At the r2SCAN level, rhombohedral GdBN2 (R-3c) shows a K0 of 165 GPa.